Calculated properties

Task: estimate the optB88-vdW//r2SCAN+rVV10 result for the reaction O-H* + HfCl4 → O-HfCl3* + HCl at a full inhibitor layer of acetic acid (bound by AcOH + OH* → C2H3O2* + H2O; 0.7 per nm²) on methylated amorphous SiO₂ with 2.8 × 10¹⁴ Si-CH₃/cm² and 1.4 × 10¹⁴ OH/cm² (SiOCH model) (lateral cell area: 1.45 nm²) (remark: not checked against measurements; one patch of a glass that a learned potential made; the slab may have a lower form).
Answer: transition-state energy (relative to the separated reactants) 0.11 eV, activation barrier (from the adsorbed state) 1.20 eV, shift of the transition-state energy by the inhibitor (inhibited less uninhibited surface, each at its best site) 0.50 eV, reaction energy (from the separated reactants to the adsorbed products) -0.11 eV and reaction energy (from the separated reactants to the separated products) 0.17 eV

Task: estimate the optB88-vdW//r2SCAN+rVV10 result for the reaction Si2Cl6 → Si(SiCl3)Cl2* + Cl* on bare Cu(111) (0.88 nm² cell) (remark: r2SCAN+rVV10 missed its lab check on barriers).
Answer: transition-state energy (relative to the separated reactants) 0.14 eV

Q: What does HSE06-D3(BJ)//r2SCAN+rVV10 give for the reaction N-H* + MoOF4 → N-MoF4(OH)* on AlN(0001) fully covered by NH₂ and NH₃ in a 3:1 ratio, one per top Al site (lateral cell area: 1.00 nm²) (remark: r2SCAN+rVV10 missed its lab check on barriers; a lower path may exist; other bonds change too; the polar slab has an unscreened field)?
A: The transition-state energy (relative to the separated reactants) is -0.40 eV.

Task: estimate the r2SCAN+rVV10 result for the reaction Si-H + H2 → Si-H + H2 of one molecule with one Si-H bond in a-Si:H with 10 at.% H (H₁₂Si₁₀₈ model) (at one 1.5 Å bond picked for a low product, with the attacked Si bonded to 1 H and 3 Si, and the leaving H to 1 Si) (remark: barely checked against measurements; a learned potential made the glass; other bonds change too; some cells of the glass have a lower form; probably about 0.2 eV too low, to judge by coupled cluster on molecules; counted from a lower form of the glass).
Answer: transition-state energy (relative to the free gas and the empty glass) 2.44 eV

Task: estimate the optB88-vdW//r2SCAN+rVV10 result for the reaction [C5H14NSi]* + HfCp(NMe2)3 → NMe2* + [C5H14NSi]Hf(C5H5)(NMe2)2* (HfCp(NMe2)3 = (cyclopentadienyl)tris(dimethylamido)hafnium) at a full inhibitor layer of (dimethylamino)trimethylsilane (bound by SiMe3(NMe2) → SiC5H14N* + ½ H2; 2.0 per nm²) on bare tungsten(110) (lateral cell area: 1.48 nm²) (remark: not checked against measurements; from a constrained structure, not a true saddle).
Answer: transition-state energy (relative to the separated reactants) 2.20 eV and activation barrier (from the adsorbed state) 3.11 eV

Q: What does RPBE//r2SCAN+rVV10 give for the etch step I(g) → I (on its neighbour Si), with the surface's Si-Si parted (the first reaction of I• near the Si-Si chain bond of (*Si)(*SiH)2SiI) on Si(110) capped by a monolayer of H, one on each topmost Si (lateral cell area of 1.25 nm²) (remark: r2SCAN+rVV10 missed its lab check on barriers; a barrierless path may exist; another bond may react more easily; semilocal DFT tends to lower or remove radicals' barriers; without the halogen atom's spin-orbit coupling)?
A: The transition-state energy (relative to the separated reactants) is 0.14 eV.

Task: estimate the rev-vdW-DF2//r2SCAN+rVV10 result for the reaction O-H* + Ru(tmm)(CO)3 → O-Ru(CO)3(tmm·H)* (Ru(tmm)(CO)3 = tricarbonyl(trimethylenemethane)ruthenium) at a full inhibitor layer of trimethoxy(propyl)silane (bound by Si(nPr)(OMe)3 + H* → SiC5H13O2* + CH4O; 2.0 per nm²) on a-TiO₂ (4.1 OH/nm²) (lateral cell area: 1.46 nm²) (remark: not checked against measurements; one patch of a glass that a learned potential made).
Answer: transition-state energy (relative to the separated reactants) 1.48 eV, activation barrier (from the adsorbed state) 2.06 eV, shift of the transition-state energy by the inhibitor (inhibited less uninhibited surface, each at its best site) 1.12 eV and reaction energy (from the separated reactants to the adsorbed products) -0.02 eV

Task: estimate the optB88-vdW//r2SCAN+rVV10 result for the reaction Ru(EtCp)(dmpd) → Ru(EtCp)* + dmpd* (Ru(EtCp)(dmpd) = (2,4-dimethylpentadienyl)(ethylcyclopentadienyl)ruthenium) at a full inhibitor layer of aniline (bound by aniline → C6H6N* + ½ H2; 4.5 per nm²), less one molecule per cell, on pristine TiN(100) (lateral cell area: 1.78 nm²) (remark: not checked against measurements; a structure isn't fully relaxed; from a constrained structure, not a true saddle; the inhibitors move aside, over an unknown barrier).
Answer: transition-state energy (relative to the separated reactants) 3.28 eV and shift of the transition-state energy by the inhibitor (inhibited less uninhibited surface, each at its best site) 3.29 eV